When an individual tungsten atom adsorbed on the (111) surface of copper under an equibiaxial compressive strain of 1.5% is calculated with RPBE (remark: the same calculation in r2SCAN+rVV10 missed its lab check on metal adatoms), the E_ad, free-atom reference (negative for exothermic adsorption) is -2.556 eV. We ran ωB97M-V/SMD//B3LYP-D4 with 12 explicit outer waters plus a DLPNO-CCSD(T) correction found without them on the aqueous equilibrium [NbOCl(OH)3(H2O)]⁻ ⇌ [NbOCl(OH)4]²⁻ + H⁺ (remark: the same calculation in ωB97M-V/SMD missed its lab check; the method's mean absolute error on like measurements is 1.9 log units; a species often fell apart among outer waters) and found that its pKa (25 °C) is 10.0. We ran LDA on Pca2₁ ZrO2 with Gd on 3.12% and Nb on 3.12% of the cation sites (σ = 0, single SQS configuration, Zr30GdNbO64) (remark: not checked against measurements) and found that its Hill bulk modulus, B_H is 220 GPa and its shear modulus (Voigt–Reuss–Hill average) is 108 GPa. When a Zn atom (bonded to 4 O at 1.95 to 1.99 Å) in amorphous InGaZnO_x (In/Ga/Zn molar ratio 1/1/4) (pristine, quenched model 2) is calculated with r2SCAN with semicore states (remark: such values missed their lab check; a learned potential made the glass; the sign means little, as η is near 1), the electric quadrupole interaction constant C_Q(⁶⁷Zn) is 10.8 MHz. We ran HSE06 on r2SCAN+rVV10 geometries on the 180° polarization domain wall on (10-10) in wurtzite-structure ZnS (IDB*, zigzag orientation, biaxial strain ε = -2% in the plane normal to [0001]) (remark: not checked against measurements; small changes of the gap are unreliable) and found that its calculated band-gap energy (of a single domain, on the supercell's k-mesh) is 3.36 eV, its calculated band-gap energy (with the walls, on the supercell's k-mesh) is 3.42 eV, its valence band maximum relative to that of a single domain is -0.01 eV and its E_c − E_c(single domain) is 0.05 eV. When the gas-phase ion-pair formation e⁻ + Me2O → CH2OMe⁺ + H⁻ + e⁻ (parent molecule: dimethyl ether) is calculated with CCSD(T)//ωB97X-D3(BJ) (remark: not checked against measurements), the thermochemical threshold at 0 K is 10.30 eV. When the gas-phase reaction AsH3 + HF → AsH2F + H2 is calculated with ωB97M-V//PBE0-D3(BJ), the ΔH(298 K) of reaction is 21.4 kJ/mol, the Gibbs free energy of reaction at 298 K and 1 bar is 24 kJ/mol, the Gibbs free energy of reaction at 500 K and 1 bar is 26 kJ/mol and the Gibbs free energy of reaction at 700 K and 1 bar is 27 kJ/mol. We ran r2SCAN on an O atom (bonded to 4 In; 2.67 Å from the defect) at an O vacancy holding two H (charge +2; as one H on metal and a hydroxyl; the missing O was bonded to 4 In; nearest metals In at 2.0 Å, In at 2.1 Å, In at 2.7 Å, In at 2.8 Å and In at 3.8 Å) in amorphous form of In2O3 (remark: not checked against measurements; a learned potential made the glass; without the cell's charged background, about 0.2 eV higher per unit of positive charge; with the core hole its sign may differ) and found that its O 1s XPS binding energy shift (initial-state approximation) referenced to the mean of all O sites in the defect-free film is 0.65 eV and its change in the atom's initial-state O 1s binding energy on introducing the defect is 0.14 eV. When a free-standing (010) slab of polar orthorhombic (Pca21) HfO2 with 8 cation layers (bulk P along [001], H2O surface density of 2 per 26 Å² on each of the two faces) is calculated with PBEsol on r2SCAN+rVV10 geometries (remark: the same calculation in r2SCAN+rVV10 missed its lab check), the surface formation energy (mean of both faces, relative to the crystal and free H2O at 0 K) is -0.20 J/m^2 and the ΔE_ads per H2O vs. the bare slab (exothermic if negative) is -1.737 eV. We ran HSE06 on r2SCAN geometries on a Ga atom (bonded to 4 O at 1.81 to 1.87 Å) (the lower in coupling of 2 such) in amorphous InGaZnO4 (defect-free, quenched sample 4) (remark: such values missed their lab check; a learned potential made the glass) and found that its nuclear quadrupole coupling constant C_Q of ⁷¹Ga is -12.8 MHz. When interstitial H (charge +1; 0.5 Å into the amorphous SiO2 from the interface; nearest its centre are H at 0.0 Å, O at 1.0 Å and O at 1.5 Å) in a stack of SiO2 on (1-100) 4H-SiC is calculated with PBEsol on HSE06 geometries (remark: atoms' shifts narrowly missed their lab check; one small model of the interface), the defect-induced initial-state O 1s core-level shift for one atom 1.0 Å from the defect center is 2.69 eV, the defect-induced initial-state O 1s core-level shift for one atom 1.5 Å from the defect center is 1.53 eV, the defect-induced initial-state C 1s core-level shift for one atom 2.2 Å from the defect center is 1.09 eV, the defect-induced initial-state Si 2p core-level shift for one atom 2.4 Å from the defect center is 1.18 eV, the defect-induced initial-state Si 2p core-level shift for one atom 2.5 Å from the defect center is 0.74 eV and the defect-induced initial-state Si 2p core-level shift for one atom 2.6 Å from the defect center is 0.88 eV. We ran r2SCAN+rVV10 on the reaction O-H* + Mo(NMe2)4 → O-Mo(NMe2)3* + HNMe2 (Mo(NMe2)4 = tetrakis(dimethylamido)molybdenum) on hydroxylated m-ZrO2(-111) with 4.5 bridging OH/nm² (1.33 nm² periodic slab model) (remark: its electronic state is in doubt) and found that its d_TS(H–N) of the bond formed in the reaction is 1.21 Å, its d_TS(Mo–O) of the bond formed in the reaction is 2.45 Å, its d_TS(O–H) of the bond cleaved in the reaction is 1.31 Å, its d_TS(Mo–N) of the bond cleaved in the reaction is 2.15 Å, its lower bound for the imaginary normal-mode frequency of the first-order saddle point is 621 cm⁻¹ and its zero-point energy correction to the transition-state energy relative to the separated reactants is 0.10 eV. When the surface dissociation step CH3N(CH2)CH2CHN(C)CH3* + * → CH3N(C)CHCH2N(CH2)CH2* + H* on Al/Co-terminated CoAl(110) is calculated with harmonic transition-state theory on optB88-vdW//rev-vdW-DF2 (remark: the same calculation in rev-vdW-DF2 missed its lab check on barriers), the decadic logarithm of the forward rate coefficient in s⁻¹ at 200 °C is 6.4, the decadic logarithm of the forward rate coefficient in s⁻¹ at 300 °C is 7.5, the decadic logarithm of the forward rate coefficient in s⁻¹ at 400 °C is 8.3 and the log10 of the reverse rate coefficient in s⁻¹ per surface site at 300 °C, for unit coverages of the reacting species is 5.1. We ran LC-ωPBE-D3(BJ)/SMD//B3LYP-D4 on the aqueous cleavage of the Si-H bond of SiH(SiH3)2-H (a cluster model of silicon) by OH⁻ (6 further explicit waters, etchant at 1 mol/L, associative path) (remark: this method missed its lab check; the change with temperature is unreliable) and found that its log10 of the pseudo-first-order Eyring rate constant per bond in s⁻¹ at 80 °C and 1 mol/L etchant is 1.3. When the reaction CHCHC* → CHCC* + H* on Si-terminated C49-TiSi2(021) (axes a < c < b) is calculated with harmonic transition-state theory on RPBE//rev-vdW-DF2 (remark: a much lower path may exist), the decadic logarithm of the forward rate coefficient in s⁻¹ at 200 °C is -2.5, the decadic logarithm of the forward rate coefficient in s⁻¹ at 300 °C is 0.3, the decadic logarithm of the forward rate coefficient in s⁻¹ at 400 °C is 2.2 and the log10 of the reverse rate coefficient in s⁻¹ per surface site at 300 °C, for unit coverages of the reacting species is 3.2. We ran ωB97M-V/SMD//B3LYP-D4 on the aqueous cleavage of the Ti-O bond of Ti(OH)3-OSi(OH)3 (a cluster model of a silicate of Ti) by water (hydrolyzed in pure water, 3 more waters included explicitly) (remark: this method missed its lab check; includes the metal's uptake of water; the metal may hold too few waters; forms with a further bridge, which can be much lower, were left out) and found that its electronic energy ΔE of the prereaction complex referenced to the free reactants is -69.5 kJ/mol, its transition-state electronic energy for Ti–O bond cleavage relative to separated reactants is -30.4 kJ/mol and its electronic energy of the post-reactive complex measured from the reactants at infinite separation is -39.1 kJ/mol. When a missing Al atom (v_Al) in alpha-aluminium oxide (total magnetic moment 2 μB for q = +1 and 3 μB for q = 0, metastable configuration at q = +1) is calculated with HSE06 (remark: may be a broken-symmetry spin state; the spin is unsure), the generalised configuration coordinate offset ΔQ between the +1 and 0 charge states is 1.54 amu^½ Å and the maximum atomic displacement between charge states +1 and 0 is 0.15 Å. We ran ωB97M-V//r2SCAN+rVV10 with a CCSD(T) cluster correction on the reaction GeH4(g) + Cl* → GeH3* + HCl(g) (exchange with a surface group; the two bonds swap partners) at a surface Ge atom on Cl-covered Ge(110) (1.36 nm² simulation cell) (remark: not checked against measurements; includes a rearrangement after desorption; includes the strain of a crowded layer) and found that its energetic span of the reaction path, desorption included (largest rise from any state to a later one) is 2.71 eV. When yttrium replacing zirconium paired with a vacancy of oxygen at the 180-degree domain wall on (100) in polar orthorhombic (Pca21) ZrO2 (with the tetragonal pattern reversed and the polar layers in register, charge +1, defect at (0, 0, 0) and (0.25, -0.25, -0.25) of the non-polar parent's cell, 3-fold O site, one defect per 51 Å² of wall, wall moving with oxygen crossing the cation plane) is calculated with r2SCAN on r2SCAN+rVV10 geometries (remark: not checked against measurements; the wall slides freely from some places; a well on the path isn't counted; uncorrected for its images' field, which can attract the wall), the highest overall energy barrier for domain-wall motion past the defect in the easier direction is 1.035 eV and the overall migration barrier of the domain wall past the defect in the harder direction is 1.189 eV. When the MnP-type NiSi(010) / C11b WSi2(110) junction (listed bottom to top, common cell with 5:8 surface unit cells, peak strain 2.2%, successive crystals' close-packed directions rotated 2°) is calculated with LAK + Landauer transport (remark: the same calculation in r2SCAN missed its lab check on sharp joins of pure metals; an idealized interface; sensitive to the cell, as the crystal has few channels), the specific resistance (resistance × area) is 10.7 fΩ m², the average electron backscattering probability at the interface for incidence from the lower NiSi is 88.5 %, the mean electron reflection probability for incidence from the upper WSi2 is 47.8 % and the area-normalized Landauer conductance is 0.06362 ×10¹⁵ S/m². We ran r2SCAN ΔSCF on r2SCAN+rVV10 geometries on an N atom (bonded to H, and to N of the surface; accepting 2 H bonds from N) of intact adsorbed NH on NH2- and NH-covered beta-phase Si3N4(0001) (6.0 and 6.0 per nm², respectively) (adsorbed at a surface density of 0.67 × 10¹⁴ per cm²) (remark: not checked against measurements; at best metastable, as a reacted form is lower) and found that its ΔBE(N 1s) vs. gas-phase NH3 (reference N bonded to 3 H) is -3.95 eV, its N 1s BE shift, initial-state part (reference: N bonded to 3 H in gas-phase NH3) is -1.29 eV and its final-state contribution to the N 1s core-level shift relative to N bonded to 3 H in gas-phase NH3 is -2.66 eV. When C on the Si site neighboring H in an interstitial position (C_Si–H_i) in alpha-quartz silicon(IV) oxide (space group P3_221) (defect charge of +1) is calculated with r2SCAN (remark: such values missed their lab check), the Si 2p initial-state CLS (binding-energy scale, perfect-crystal reference) of one atom at a distance of 3.1 Å from the defect centre is 1.62 eV, the O 1s initial-state CLS (binding-energy scale, perfect-crystal reference) of one atom at a distance of 3.1 Å from the defect centre is 1.16 eV, the O 1s initial-state CLS (binding-energy scale, perfect-crystal reference) of one atom at a distance of 3.2 Å from the defect centre is 0.98 eV, the O 1s initial-state CLS (binding-energy scale, perfect-crystal reference) of one atom at a distance of 3.5 Å from the defect centre is 0.71 eV, the Si 2p initial-state CLS (binding-energy scale, perfect-crystal reference) of one atom at a distance of 3.6 Å from the defect centre is 1.46 eV and the initial-state O 1s core-level binding-energy shift relative to the perfect crystal (single atom 3.7 Å from the defect center, lower value of the 2 inequivalent sites at that distance) is 0.54 eV. When Hf(OEt)4 adsorbed on bare Mo(110) (0.65 intact molecules per nm²) is calculated with vdW-DF2 (remark: the same calculation in r2SCAN+rVV10 missed its lab check; counts from the monomer, though the vapour can be largely dimers), the adsorption energy E_ads (negative = exothermic) is -2.26 eV. When Ni(111) with adsorbed CH3C(CH)OH is calculated with rev-vdW-DF2, the shortest C–Ni bond length between adsorbate and surface is 1.91 Å, the shortest H–Ni bond length between adsorbate and surface is 1.72 Å, the longest C–H bond in the adsorbed species is 1.17 Å, the largest C-C bond length inside the adsorbate is 1.49 Å, the internal C-O bond length of the adsorbate is 1.34 Å and the internal O-H bond length of the adsorbate is 1.00 Å. We ran r2SCAN+rVV10 on a Br atom (no bond to the surface; accepting 2 H bonds from N) of reacted HBr (split into Br (with no bond to the surface) and H (on N)) on (NH2 + H)/Si(100)-(2×1) (one pair per dimer, all NH2 on one side of the row) (adsorbed at a surface density of 0.85 × 10¹⁴ per cm²) (remark: other products may be lower) and found that its shortest H-bond length H···A (accepted from N) is 2.07 Å and its height relative to the topmost heavy atom of the surface before adsorption is 1.2 Å. When Si-doped wurtzite AlN with Si on 6.25% of cation sites and charge-compensating vacancies on 2.08% of cation sites (film orientation (0001), +2% biaxial strain, Al44Si3N48 simulation cell, one quasi-random structure) is calculated with r2SCAN (remark: not checked against measurements), the piezoelectrically stiffened longitudinal sound velocity along the c axis is 10.62 km/s. When a single Ru adatom at a close-packed step of fcc Co(100) is calculated with RPBE (remark: the same calculation in r2SCAN+rVV10 missed its lab check on metal adatoms; the adatom is metastable, as it's lower once it enters or rearranges the surface), the step-foot adsorption energy, E_ads = E(slab+atom) − E(slab) − E(atom) is -4.998 eV. When SiMe2(NMe2)2 adsorbed on Ru(0001), with a full layer of H in fcc hollows (coverage 0.99 per nm², reacted: SiC6H19N2 (with H from the surface, unbound)) is calculated with r2SCAN+rVV10 (remark: not checked against measurements; other products may be lower), the reaction energy for chemisorption from the gas, with reaction at the surface (negative = exothermic) is -0.84 eV. When rutile TiO2 with 1 Ti replaced by Zr in a supercell of 8 formula units (stress-free, space group C2/m, the ideal rutile cell's axes a ≤ b) is calculated with PBEsol (remark: the same calculation in r2SCAN+rVV10 missed its lab check; undoped rutile TiO2 comes out much too soft), the soft-mode wavenumber along a is 30 cm⁻¹, the polar soft-mode frequency ω_SM along b is 30 cm⁻¹, the wavenumber of the soft transverse optical phonon polarised along c is 70 cm⁻¹, the proportion of the ionic dielectric response along a arising from the soft phonon is 0.13, the relative contribution of the soft mode to the lattice dielectric constant along b is 0.13 and the soft-mode fraction of the ionic dielectric constant along c is 0.66. We ran r2SCAN-D4//PBE0-D3(BJ) on the gas-phase reaction BH2(CF3) → BH + CHF3 (remark: not checked against measurements; the program warned about an electronic state) and found that its ΔH(298 K) of reaction is 355.4 kJ/mol. When MgO in the rock-salt structure with Be occupying 4 of the 16 Mg sites in the cell (lowest arrangement found, stress-free, space group Pmn21, pseudocubic axes a ≤ b ≤ c) is calculated with LDA (remark: not checked against measurements; includes local shifts around the defects), the average polar displacement of Mg along a is 0.079 Å, the mean Mg polar displacement along the b axis is 0.079 Å, the mean polar off-centring of magnesium along the c axis is 0.000 Å and the ionic polarization P_ion (nominal charges) is 41.7 μC cm⁻². When the aqueous oxidation of the Si-H bond of Si(GeH3)(SiH3)2-H (a cluster model of SiGe) by peracetic acid (3 further explicit waters, etchant at 1 mol/L, one-step oxidation) is calculated with PBE0-D3(BJ)/SMD//B3LYP-D4 (remark: this method missed its lab check), the ΔG of the reactant complex vs. separated reactants (25 °C) is 23.0 kJ/mol, the ΔG(separated reactants → TS) at 25 °C with Si–O/H–O forming, Si–H/O–O breaking and 2 H transferring is 110.9 kJ/mol and the ΔG_PC relative to isolated reactants (T = 25 °C) is -382.3 kJ/mol.